Formula, Space group, Case, Method, Remark, Result
Ba4Ga3Ge, #25, -, MACE-MPA-0 (machine-learned potential), -, G_VRH 10.13 GPa; Hill Young's modulus E_H 26.62 GPa; isotropic Poisson ratio (VRH) 0.314; isotropic aggregate V_P 2.765 km/s; polycrystalline shear wave velocity 1.440 km/s; elastic Debye temperature θ_D 146.2 K
SiTe3, P4/mmm, -, PBEsol, -, G_VRH 15.30 GPa; Hill Young's modulus E_H 42.20 GPa; elastic constant C11 90.02 GPa; elastic constant C12 70.04 GPa; elastic constant C13 17.64 GPa; elastic constant C33 132.9 GPa
LaYNi4Si4, Cmmm, -, PET-OMat-S (machine-learned potential), -, G_VRH 64.44 GPa; Hill Young's modulus E_H 165.2 GPa; isotropic Poisson ratio (VRH) 0.282; isotropic aggregate V_P 5.896 km/s; polycrystalline shear wave velocity 3.250 km/s; elastic Debye temperature θ_D 431.1 K
hafnium germanate (HfGeO4), #119, cell parameters taken from TiGeO4, PBEsol, -, G_VRH 36.10 GPa; Hill Young's modulus E_H 103.9 GPa; elastic constant C11 484.4 GPa; elastic constant C12 194.7 GPa; elastic constant C13 230.5 GPa
SbGaCl6, #148, -, SevenNet-0 (machine-learned potential), -, G_VRH 14.79 GPa; Hill Young's modulus E_H 33.78 GPa; elastic constant C11 30.95 GPa; elastic constant C12 -0.89 GPa; elastic constant C13 11.32 GPa; elastic constant C33 45.67 GPa
YPtMn, #51, -, PET-OMat-S (machine-learned potential), not the ground state; doubtful: it relaxed to a cell whose proportions differ from the given one's by over 8%, G_VRH 29.79 GPa; Hill Young's modulus E_H 77.89 GPa; isotropic Poisson ratio (VRH) 0.307; isotropic aggregate V_P 3.414 km/s; polycrystalline shear wave velocity 1.801 km/s; elastic Debye temperature θ_D 219.3 K
TiNb2Si2C5, #156, -, PET-OMat-S (machine-learned potential), -, G_VRH 53.72 GPa; Hill Young's modulus E_H 146.6 GPa; elastic constant C11 299.6 GPa; elastic constant C12 112.9 GPa; elastic constant C13 122.0 GPa; elastic constant C33 313.0 GPa
W3Pb, #223, cell parameters taken from W3Ge, PET-OMAD-S (machine-learned potential), -, G_VRH 140.2 GPa; Hill Young's modulus E_H 376.0 GPa; elastic constant C11 713.6 GPa; elastic constant C12 234.9 GPa; elastic constant C44 96.46 GPa; isotropic Poisson ratio (VRH) 0.341
YNiPb, #194, -, SevenNet-0 (machine-learned potential), -, G_VRH 18.39 GPa; Hill Young's modulus E_H 51.03 GPa; elastic constant C11 118.8 GPa; elastic constant C12 94.16 GPa; elastic constant C13 59.45 GPa; elastic constant C33 72.70 GPa
Lu4SbSe3, #139, -, MACE-MPA-0 (machine-learned potential), -, G_VRH 35.77 GPa; Hill Young's modulus E_H 93.09 GPa; elastic constant C11 188.9 GPa; elastic constant C12 20.23 GPa; elastic constant C13 23.65 GPa; elastic constant C33 190.5 GPa
lutetium scandium oxide (LuScO3), #161, -, HSE06, -, G_VRH 84.10 GPa; Hill Young's modulus E_H 216.5 GPa; elastic constant C11 317.1 GPa; elastic constant C12 147.9 GPa; elastic constant C13 102.3 GPa; elastic constant C33 223.3 GPa
Na4LiI5, #166, -, SevenNet-0 (machine-learned potential), -, G_VRH 6.58 GPa; Hill Young's modulus E_H 17.21 GPa; elastic constant C11 20.74 GPa; elastic constant C12 10.60 GPa; elastic constant C13 11.38 GPa; elastic constant C33 26.90 GPa